First-principles data

Cu2HgGeS4 in Ama2 | MACE-MPA-0 (machine-learned potential) | highest zone-centre vibration of the computed cell 321.8 cm⁻¹ | energy relative to the I-42m order 89.57 meV/atom
NbRb₃Se₃Te in Cmc2₁, ordering with Cm symmetry, 40% of pairs unlike | PET-OMAD-S+D3(BJ) (machine-learned potential) | highest zone-centre vibration of the computed cell 327.8 cm⁻¹ | energy relative to the R3m order 6.359 meV/atom